| Compound | Symmetry | Functional | Remark | ΔEf [eV atom⁻¹] |
|---|---|---|---|---|
| ZrTaNb2 | Fm-3m, no. 225 | RPA@r²SCAN | - | 0.09 |
| V4GaSiN2 | P-6m2 | DFT (PBEsol) | - | -0.91 |
| Sn3GeS8 | P1 | DFT (r2SCAN) | - | -0.42 |
| LaPdGeN | P4/nmm, no. 129 | DFT (r2SCAN) | - | -1.03 |
| Mg4IrAgGe2 | P-6m2, no. 187 | hybrid DFT (HSE06) | - | -0.28 |
| SrCd2PtPb | I4mm, no. 107 | MACE-MPA-0 (machine-learned potential) | - | -0.42 |
| Na2NiBr5 | I4mm | SevenNet-l3i5 (machine-learned potential) | doubtful: it relaxed to a cell whose proportions differ from the given one's by over 8% | -0.88 |
| Li2GeS3 | Imm2, no. 44 | hybrid DFT (HSE06) | - | -0.98 |
| BaSr3S4 | Cmmm, no. 65 | hybrid DFT (HSE06) | - | -2.32 |
| BaSnSeTe | Pmm2, no. 25 | SevenNet-0 (machine-learned potential) | - | -1.14 |
| HfTaB4 | P6/mmm, no. 191 | PET-OMAD-S (machine-learned potential) | - | -0.90 |
| CuPS | Pmn21, no. 31 | DFT (r2SCAN) | - | -0.14 |